Computed values

- B6V2Zr [P6/mmm, hexagonal]: PET-OMAD-S (machine-learned potential) K0 240 GPa
- PdTa3 [Pm-3n, cubic]: HSE K0 222 GPa
- Pd4GeSi [P4/mmm]: HISS (remark: without LO-TO splitting) highest optical phonon frequency at Γ 362 cm⁻¹
- AlCa2GaO10Sb2 [C2, monoclinic]: HISS+SOC calculated smallest direct gap 5.717 eV
- MgN4TiZnZr [P2/m, monoclinic]: HSE crystallographic density Dx 5.616 g/cc, average nearest-neighbor distance 2.140 Å, lattice parameter a 5.309 Å, cell parameter along the b axis 3.118 Å, c-axis length 5.392 Å, conventional-cell β 109.4 deg
- CsLiCdO2 [P3m1]: LDA (VWN) calculated smallest direct gap 1.276 eV
- AuGaHf [F-43m, cubic], (001) in-plane biaxial strain of +2%: PBEsol0 calculated smallest direct gap 1.771 eV
- AlAs3In3Sb [Pmm2, orthorhombic]: SCAN (remark: doubtful: it includes the strain energy of another functional's geometry) formation energy per atom -0.3 eV/atom
- HfNb5Pd2 [Immm, orthorhombic], (100) in-plane biaxial strain of +1%: r²SCAN calculated band gap 0.0 eV
- Ca4NSbTe [Cmcm, orthorhombic]: r²SCAN static εr 17
- Au2GaHf [P4/mmm, tetragonal]: r²SCAN formation energy per atom -0.3 eV/atom
- Fe7Pt [Im-3m, cubic], keeping the Fe7Ni lattice: HSE N(E) within ~0.2 eV of EF 0.448 states/eV per atom, spin polarisation near the Fermi level -56.07 %, maximum site-projected spin moment 3.118 μ_B
- Al3In2Y3Zn [P-62m, hexagonal]: r²SCAN V/N 22 Å3/atom
- marcasite-type RuAs2 [Pnnm], +3% uniaxial strain along [001]: r²SCAN strain energy 9.876 meV per atom, uniaxial normal stress (compression negative) 6.168 GPa
- Cd2OS [P3m1, trigonal], at p = 1.5 GPa: r²SCAN V/N 20 Å3/atom
- InTi2Mo [P4/mmm]: WC formation energy per atom -0.3 eV/atom
- Cl6In2Ti [C2/m, monoclinic]: rVV10 formation energy per atom -1.5 eV/atom
- V2W3 [R-3m, rhombohedral]: HSE formation energy per atom -0.1 eV/atom
- AgAuSc [I4mm, tetragonal], -2% [110] uniaxial strain: HSE calculated band gap 0.0 eV
- NbPdZn2 [P4/mmm, tetragonal]: WC N(E) within ~0.2 eV of EF 0.434 states/eV per atom, mean carrier speed at the Fermi energy 5.130 10⁵ m/s
- SrZrPt2 [P4/mmm]: r²SCAN lattice parameter a 3.418 Å, c-axis length 7.451 Å, crystallographic density Dx 10.85 g/cc, average nearest-neighbor distance 2.943 Å
- CuHfNi [I4mm, tetragonal]: GGA-PBEsol resistivity ρ at 300 K 16 uOhm cm
- Ca2Zn3CdSe4Te2 [P1]: GGA-PBEsol static εr 14
- Sc2N [P63mc]: r²SCAN resistivity ρ at 300 K 40 uOhm cm
- Mn2Sb2Sr [P-3m1, trigonal]: GGA-PBEsol (remark: not the ground state) V/N 25 Å3/atom
- VInO2 [R-3m]: HISS lowest optical phonon frequency at Γ (imaginary shown as negative) 74.90 cm⁻¹
- S5SeSn3 [R3, rhombohedral], -2.25% uniaxial deformation along [11-20], cell otherwise fixed: r2SCAN+D3(BJ) lowest optical phonon frequency at Γ (imaginary shown as negative) 73.05 cm⁻¹
- FeGe2Mo5 [P-4m2, tetragonal]: PET-OMat-S (machine-learned potential) V/N 15 Å3/atom
- AgGaS3Zn [Cm, monoclinic]: PET-OMAD-S (machine-learned potential) formation energy per atom -0.6 eV/atom
- dolomite-type C2MgO6Sr, (0001) in-plane biaxial strain of -2%: r²SCAN lowest optical phonon frequency at Γ (imaginary shown as negative) 98.39 cm⁻¹, one-third of the trace of the high-frequency dielectric tensor 2.619, direction-averaged n(0) 1.618, optical anisotropy Δn (ne − no) -0.154
- CdMnS2 [Pmm2, orthorhombic]: MACE-MPA-0 (machine-learned potential) (remark: not the ground state) Voigt–Reuss–Hill shear modulus 12.43 GPa, Young's modulus (Voigt–Reuss–Hill average) 34.30 GPa, ν_VRH 0.380, polycrystalline longitudinal sound velocity 4.014 km s⁻¹, S-wave velocity of the polycrystalline material 1.766 km s⁻¹, Debye temperature from elastic constants 205.4 K
- Ir3Rh [Cmmm, orthorhombic]: r²SCAN V/N 14 Å3/atom